First-principles data

Task: estimate the r2SCAN+D3(BJ) result for the neutral indium vacancy (site 1 of 6) in rhombohedral In6AlP5Sb2 [R3m, rhombohedral] (42-atom supercell) (remark: doubtful).
Answer: net μ_spin per cell 1 Bohr magnetons

Q: What does DFT-PBEsol give for the neutral cadmium vacancy (site 3 of 5) in monoclinic PbCd5S3Se3 [Cm, monoclinic] (36-atom supercell) (remark: doubtful: the moment doesn't fit the electron count, so bands are partly filled on this k-mesh)?
A: The net μ_spin per cell is 1.454 Bohr magnetons and the largest local magnetic moment (spin contribution) is 0.166 Bohr magnetons.

Q: What does DFT-PBEsol give for vanadium substituting for chromium in orthorhombic barium chromate (BaCrO4) [Pnma, orthorhombic] (substituted fraction x = 1/8)?
A: The net μ_spin per cell is 1 Bohr magnetons and the largest local magnetic moment (spin contribution) is 0.236 Bohr magnetons.

Q: What does HISS give for manganese substituting for palladium in trigonal Pd2In3 [P-3m1, trigonal] (substituted fraction x = 1/12)?
A: The net μ_spin per cell is 4.436 Bohr magnetons and the largest local magnetic moment (spin contribution) is 4.532 Bohr magnetons.

Q: What does DFT-r2SCAN give for the neutral aluminum vacancy in orthorhombic In2Al2NP3 [Pmm2, orthorhombic] (32-atom supercell) (remark: doubtful: the moment doesn't fit the electron count, so bands are partly filled on this k-mesh)?
A: The net μ_spin per cell is 2.555 Bohr magnetons and the largest local magnetic moment (spin contribution) is 0.418 Bohr magnetons.

Task: estimate the DFT-PBEsol result for zinc substituting for lithium (site 2 of 2) in tetragonal Li2CaHfF8 [I-4, tetragonal] (substituted fraction x = 1/4).
Answer: net μ_spin per cell 1 Bohr magnetons and largest local magnetic moment (spin contribution) 0.272 Bohr magnetons

Task: estimate the DFT-HSE06 result for copper substituting for zinc in cubic Mg3ZnO4 [P-43m, cubic] (substituted fraction x = 1/4).
Answer: net μ_spin per cell 1 Bohr magnetons and largest local magnetic moment (spin contribution) 0.686 Bohr magnetons

Task: estimate the DFT-PBEsol result for a neutral Na-on-Al antisite in NaAlPb2O6 [R3] (40-atom cell).
Answer: net μ_spin per cell 2 Bohr magnetons and largest local magnetic moment (spin contribution) 0.335 Bohr magnetons